{"formula": "underdense amorphous InGaZnO4 of density 4.75 g/cm³", "case": "O atom (bonded to 1 In and 2 Ga at 1.83 to 2.18 Å), melt-quench model no. 8, without defects", "xc": "LAK on r2SCAN geometries", "remark": "such values missed their lab check; a learned potential made the glass", "quadrupole coupling C_Q of ¹⁷O [MHz]": 5.27}
{"formula": "alpha-quartz SiO2", "sg": "P3221", "case": "interstitial Ag, in its lowest form at each charge", "xc": "HSE06", "remark": "the supercell may bias an open shell's anisotropy; not checked against measurements", "transition level above the valence band top at a hydrostatic volume change of -1.5% (+2/+1) [eV]": 0.145, "transition level above the valence band top at a hydrostatic volume change of +1.5% (+2/+1) [eV]": 0.067, "transition level above the valence band top at -2% biaxial strain in the (001) plane (+2/+1) [eV]": 0.199, "transition level above the valence band top at +2% biaxial strain in the (001) plane (+2/+1) [eV]": 0.006, "transition level above the valence band top at -1% strain under uniaxial stress along [100] in the most favourable orientation (+2/+1) [eV]": 0.130, "transition level above the valence band top at +1% strain under uniaxial stress along [100] in the most favourable orientation (+2/+1) [eV]": 0.071}
{"formula": "monoclinic HfO2", "sg": "P21/c", "case": "interstitial Ag, in its lowest form at each charge", "xc": "r2SCAN", "remark": "not checked against measurements", "relaxation volume (charge +3, Fermi level at the valence band top) [Å³]": 12.2, "relaxation volume (charge +3, Fermi level at the conduction band bottom) [Å³]": 14.8, "slope of the formation energy with tensile biaxial strain in the (001) plane (charge +3, Fermi level at the valence band top) [meV/%]": -211, "slope of the formation energy with tensile strain under uniaxial stress along [100] (charge +3, Fermi level at the valence band top) [meV/%]": -43}
{"formula": "Sn_5 on clean Si(100)-p(2×2) with buckled dimers", "case": "minimum-energy configuration found, non-reacted with the surface", "xc": "r2SCAN+rVV10", "remark": "this method missed its lab check; may include a change of the surface itself; the flat form isn't level", "binding energy per atom against isolated adatoms (positive if bound) [eV]": 0.37, "energy to detach one atom as an isolated adatom [eV]": 0.68}
{"formula": "CH3CH2OH(ads) → CH3CH2O(ads) + H(ads) on the Ru(0001) surface", "xc": "r2SCAN+rVV10//rev-vdW-DF2", "remark": "the same calculation in rev-vdW-DF2 missed its lab check", "activation barrier from the adsorbed reactant [eV]": 0.77, "energy of the transition state relative to the gas-phase reactant [eV]": -0.25}